First-principles data

mercurous bromide (HgBr) in I4<sub>1</sub>/amd was studied in PBE+D3(BJ), where its c lattice constant equals 9.772 Å.

ordered In<sub>0.25</sub>Al<sub>0.25</sub>Ga<sub>0.5</sub>Sb in Cm was studied in PBE, where its theoretical density equals 5.041 g/cc, its average nearest-neighbour interatomic distance equals 2.714 Å, its unit-cell edge length a equals 16.60 Å, its unit-cell parameter b equals 4.457 Å, its c lattice constant equals 7.727 Å and its β (conventional cell) equals 117.7 degrees.

Within PBEsol, cubic LAO in Pm-3m ((111) in-plane biaxial strain of +1.2%) is found to have an effective mass of electrons of 0.53 m0.

Within GFN1-xTB (tight binding), ordered Ge<sub>0.25</sub>Si<sub>0.75</sub> in P3m1 ((0001) in-plane biaxial strain of -2.4%) is found to have a strain energy per atom of 15.26 meV atom⁻¹ and a direction-averaged in-plane stress σ<sub>ip</sub> (positive for tension) of -4.656 GPa.